First-principles data

crystal & method & remark & activation energy (E$_a$) relative to the adsorbed reactant state [eV] \\
\hline
scission of chemisorbed Ru(OH) into adsorbed Ru and adsorbed OH on Al-terminated RuAl(100) & RPBE//rev-vdW-DF2 & - & 0.32 \\
reaction Ta(N(CH3)2)2(NH3)* → Ta(N(CH3)2)2(NH2)* + H* on N-terminated ε-TaN(10-11) & optB88-vdW//rev-vdW-DF2 & the same calculation in rev-vdW-DF2 missed its lab check & 0.70 \\